{"formula": "the reaction Ru(CH3)(Cp)* → Ru(CH3)* + (Cp)* on Ru(0001)", "xc": "harmonic transition-state theory on rev-vdW-DF2", "remark": "this method missed its lab check on barriers; an adsorbate's ring lies on the surface, and has nearly left its metal; DFT didn't follow the whole path", "log10 of the forward rate constant in s⁻¹ (200 °C)": 8.1, "log10 of the forward rate constant in s⁻¹ (300 °C)": 9.0, "log10 of the forward rate constant in s⁻¹ (400 °C)": 9.7}
{"formula": "SiHCl3* → SiCl3* + H* on Si-terminated Mo3Si(110) with 8.9 Si/nm² preadsorbed", "case": "surface cell area 1.35 nm²", "xc": "harmonic transition-state theory on rev-vdW-DF2", "remark": "this method missed its lab check on clean surfaces' barriers; may be too fast, as any rise to the separated fragments isn't counted", "log10 of the forward rate constant in s⁻¹ (200 °C)": 7.9, "log10 of the forward rate constant in s⁻¹ (300 °C)": 8.6, "log10 of the forward rate constant in s⁻¹ (400 °C)": 9.1, "log10 of the reaction probability per collision from the gas (300 °C)": -3.5}
{"formula": "reaction SiH3Cl* → SiH3* + Cl* on Ni-terminated δ-Ni2Si(100) (axes b < a < c) precovered with 5.7 Cl per nm²", "case": "surface cell area 1.05 nm²", "xc": "harmonic transition-state theory on optB88-vdW//rev-vdW-DF2", "remark": "the same calculation in rev-vdW-DF2 missed its lab check on clean surfaces' barriers; the layer rearranges into a higher form than its reference, and a lower one may exist; the barrier may be too high, as the path starts above the reactants' lowest state", "log10 of the forward rate constant in s⁻¹ (200 °C)": 8.7, "log10 of the forward rate constant in s⁻¹ (300 °C)": 9.4, "log10 of the forward rate constant in s⁻¹ (400 °C)": 9.9}
{"formula": "NH* + O* → OH* + N* on Si-terminated HfSi(210) (axes b < c < a)", "xc": "harmonic transition-state theory on optB88-vdW//rev-vdW-DF2", "remark": "the same calculation in rev-vdW-DF2 missed its lab check on barriers", "log10 of the forward rate constant in s⁻¹ (200 °C, per site at unit coverages)": -5.5, "log10 of the forward rate constant in s⁻¹ (300 °C, per site at unit coverages)": -2.3, "log10 of the forward rate constant in s⁻¹ (400 °C, per site at unit coverages)": 0.0, "log10 of the backward rate constant in s⁻¹ (300 °C, per site at unit coverages)": 5.6}
{"formula": "the reaction CoH(PF3)4* → Co(PF3)4* + H* on Si-terminated CoSi2(111) precovered with 8.1 H per nm²", "case": "1.49 nm² cell", "xc": "harmonic transition-state theory on RPBE//rev-vdW-DF2", "remark": "the layer has a lower arrangement that the search missed; may be too fast, as any rise to the separated fragments isn't counted; the reactant is unbound in this method, so this means little", "log10 of the forward rate constant in s⁻¹ (200 °C)": 7.3, "log10 of the forward rate constant in s⁻¹ (300 °C)": 8.3, "log10 of the forward rate constant in s⁻¹ (400 °C)": 9.0}
{"formula": "reaction Co(iPr-dad)2* → Co(CH3CH(CH3)NCHCNCH(CH3)CH3)(iPr-dad)* + H* on Co/Si-terminated CoSi(100) precovered with 14.1 Si per nm²", "case": "1.56 nm² cell, iPr-dad: 1,4-diisopropyl-1,4-diazabutadiene", "xc": "harmonic transition-state theory on r²SCAN+rVV10//rev-vdW-DF2", "remark": "the same calculation in rev-vdW-DF2 missed its lab check on clean surfaces' barriers; the surface itself rearranges; the energy of spin polarization is rev-vdW-DF2's; the slab's lower magnetic state isn't used; may be too fast, as any rise to the separated fragments isn't counted", "log10 of the forward rate constant in s⁻¹ (200 °C)": 2.8, "log10 of the forward rate constant in s⁻¹ (300 °C)": 4.7, "log10 of the forward rate constant in s⁻¹ (400 °C)": 6.1}
{"formula": "reaction Al(CH3CH(CH2)CH3)(dmap)* → Al(CH3CH(CH2)CH3)* + dmap* on Al/Cu-terminated θ-CuAl2(101)", "case": "dmap: 1-dimethylamino-2-propoxide", "xc": "harmonic transition-state theory on optB88-vdW//rev-vdW-DF2", "remark": "the same calculation in rev-vdW-DF2 missed its lab check on barriers", "log10 of the forward rate constant in s⁻¹ (200 °C)": -0.3, "log10 of the forward rate constant in s⁻¹ (300 °C)": 2.2, "log10 of the forward rate constant in s⁻¹ (400 °C)": 3.9, "log10 of the backward rate constant in s⁻¹ (300 °C, per site at unit coverages)": 5.8}
{"formula": "chd ligand loss on Ir(111) (IrO(chd)* → IrO* + chd*)", "case": "chd: 1,3-cyclohexadiene", "xc": "harmonic transition-state theory on rev-vdW-DF2", "remark": "this method missed its lab check on barriers; an adsorbate's ring lies on the surface, and has nearly left its metal", "log10 of the forward rate constant in s⁻¹ (200 °C)": -2.4, "log10 of the forward rate constant in s⁻¹ (300 °C)": 0.2, "log10 of the forward rate constant in s⁻¹ (400 °C)": 2.0}
{"formula": "the reaction Hf(NH2)Cl* → Hf(HCl)(NH)* on Hf/N-terminated HfN(100)", "xc": "harmonic transition-state theory on rev-vdW-DF2", "remark": "this method missed its lab check on barriers", "log10 of the forward rate constant in s⁻¹ (200 °C)": -22.1, "log10 of the forward rate constant in s⁻¹ (300 °C)": -15.7, "log10 of the forward rate constant in s⁻¹ (400 °C)": -11.1, "log10 of the backward rate constant in s⁻¹ (300 °C)": 11.4}
{"formula": "surface step NiCl2* + H* → NiCl* + HCl* on the Si-terminated NiSi2(111) surface carrying 7.8 preadsorbed H per nm²", "case": "surface cell area 1.15 nm²", "xc": "harmonic transition-state theory on rev-vdW-DF2", "remark": "this method missed its lab check on clean surfaces' barriers; the layer rearranges into a higher form than its reference, and a lower one may exist; it may split as it lands", "log10 of the forward rate constant in s⁻¹ (200 °C, per site at unit coverages)": 2.6, "log10 of the forward rate constant in s⁻¹ (300 °C, per site at unit coverages)": 4.5, "log10 of the forward rate constant in s⁻¹ (400 °C, per site at unit coverages)": 5.8}
{"formula": "MoOCl3* → MoOCl2* + Cl* on Mo(110) precovered with 10.7 Si/nm²", "case": "surface cell area 1.12 nm²", "xc": "harmonic transition-state theory on RPBE//rev-vdW-DF2", "remark": "the surface itself rearranges; may be too fast, as any rise to the separated fragments isn't counted", "log10 of the forward rate constant in s⁻¹ (200 °C)": 13.0, "log10 of the forward rate constant in s⁻¹ (300 °C)": 13.1, "log10 of the forward rate constant in s⁻¹ (400 °C)": 13.1}
{"formula": "reaction Ni(iPr-amd)2* → Ni(CH3CH(CH3)NC(CH2)NCH(CH3)CH3)(iPr-amd)* + H* on Ni/Si-terminated NiSi(111) precovered with 7.8 Ni per nm²", "case": "1.54 nm² cell, iPr-amd: N,N'-diisopropylacetamidinate", "xc": "harmonic transition-state theory on RPBE//rev-vdW-DF2", "remark": "the surface itself rearranges; close to its periodic image, so may depend on the cell's size; may be too fast, as any rise to the separated fragments isn't counted", "log10 of the forward rate constant in s⁻¹ (200 °C)": 5.3, "log10 of the forward rate constant in s⁻¹ (300 °C)": 6.6, "log10 of the forward rate constant in s⁻¹ (400 °C)": 7.5, "log10 of the reaction probability per collision from the gas (300 °C)": -11.4}
{"formula": "H atom transfer from adsorbed CH2CC to the Al-terminated NiAl(100) surface, leaving CHCC*", "xc": "harmonic transition-state theory on optB88-vdW//rev-vdW-DF2", "remark": "the same calculation in rev-vdW-DF2 missed its lab check on barriers", "log10 of the forward rate constant in s⁻¹ (200 °C)": 0.4, "log10 of the forward rate constant in s⁻¹ (300 °C)": 2.7, "log10 of the forward rate constant in s⁻¹ (400 °C)": 4.4, "log10 of the backward rate constant in s⁻¹ (300 °C, per site at unit coverages)": -0.1}
{"formula": "CH3Br* ⟶ CH3* + Br* on the Si-terminated ZrSi2(021) surface (c < a < b)", "xc": "harmonic transition-state theory on r²SCAN+rVV10//rev-vdW-DF2", "remark": "the same calculation in rev-vdW-DF2 missed its lab check on barriers", "log10 of the forward rate constant in s⁻¹ (200 °C)": 4.7, "log10 of the forward rate constant in s⁻¹ (300 °C)": 6.2, "log10 of the forward rate constant in s⁻¹ (400 °C)": 7.2, "log10 of the backward rate constant in s⁻¹ (300 °C, per site at unit coverages)": -16.2, "log10 of the reaction probability per collision from the gas (300 °C)": -4.3}
{"formula": "surface reaction Al(CH3)2Cl(a) → Al(CH3)Cl(a) + CH3(a) on Al-terminated RuAl(100) with F preadsorbed at 13.0 atoms nm⁻²", "case": "surface cell area 1.07 nm²", "xc": "harmonic transition-state theory on optB88-vdW//rev-vdW-DF2", "remark": "the same calculation in rev-vdW-DF2 missed its lab check on clean surfaces' barriers; the surface itself rearranges; the layer rearranges into a higher form than its reference, and a lower one may exist; an adsorbed state may be short-lived; the barrier may be too high, as the path starts above the reactants' lowest state; may be too fast, as any rise to the separated fragments isn't counted", "log10 of the forward rate constant in s⁻¹ (200 °C)": 2.7, "log10 of the forward rate constant in s⁻¹ (300 °C)": 4.3, "log10 of the forward rate constant in s⁻¹ (400 °C)": 5.4}
{"formula": "reaction CH2NCCH* → CHCN* + CH2* on Al/Cu-terminated η2-CuAl(001) (axes b < c < a)", "xc": "harmonic transition-state theory on RPBE//rev-vdW-DF2", "log10 of the forward rate constant in s⁻¹ (200 °C)": 2.0, "log10 of the forward rate constant in s⁻¹ (300 °C)": 4.2, "log10 of the forward rate constant in s⁻¹ (400 °C)": 5.8, "log10 of the backward rate constant in s⁻¹ (300 °C, per site at unit coverages)": -1.3, "log10 of the reaction probability per collision from the gas (300 °C)": 0.0}